Computed values

Task: estimate the r²SCAN result for cobalt substituting for iron in Sr₃RuFe₂O₉ [P-3m1] (1 of 6 replaced).
Answer: electronic density of states near the Fermi level (within about 0.4 eV) 0.166 states/eV per atom, spin polarisation near the Fermi level 8.62 %, M_tot per cell 30.97 μ_B and maximum spin magnetic moment on a single atom 3.548 μ_B

Task: estimate the N12 result for hafnium substituting for cobalt in cubic Laves phase TiCo₂ (1 of 16 replaced).
Answer: electronic density of states near the Fermi level (within about 0.4 eV) 1.454 states/eV per atom